Crystal	System	Method	Remark	Result
SnWS2Se2	point defect Te_Se (2-fold site) in a sheet, doped with 25% tellurium	rev-vdW-DF2	doubtful	vacuum work function 5.79 eV
monoclinic europous iodide	point defect Cl_I (4-fold site), sublattice concentration 1/16	r2SCAN	-	M_tot per cell 56 μ_B; largest atomic spin magnetic moment 6.984 μ_B